With RPBE, we obtain for Ta$_{5}$Ga$_{3}$ intermetallic in I4/mcm a H adsorption energy (RPBE) of -1.07 eV.
Calculations on the (001) surface plane of Mn$_{4}$Co$_{5}$Ga intermetallic in P4/mmm with RPBE yield a H adsorption energy (RPBE) of -0.36 eV, a *OH adsorption energy ΔE from RPBE of -0.05 eV and a DFT-RPBE adsorption energy of atomic hydrogen minus that of OH of -0.31 eV.